DFT results

Mo(110) with adsorbed CH3CN; r²SCAN+rVV10//rev-vdW-DF2 (remark: the same calculation in rev-vdW-DF2 missed its lab check on binding energies); ΔG_ads (harmonic approximation, 200 °C, 10 Pa) -2.21 eV; ΔG_ads (harmonic approximation, 300 °C, 10 Pa) -1.95 eV; ΔG_ads (harmonic approximation, 400 °C, 10 Pa) -1.69 eV
Ru(0001) with adsorbed Al(CH3)Cl2; rev-vdW-DF2 (remark: this method missed its lab check on binding energies; a bond is so stretched that an adsorbate may be little more than its pieces; some starts fell apart, so it may be short-lived); ΔG_ads (harmonic approximation, 200 °C, 10 Pa) -1.20 eV; ΔG_ads (harmonic approximation, 300 °C, 10 Pa) -0.94 eV; ΔG_ads (harmonic approximation, 400 °C, 10 Pa) -0.69 eV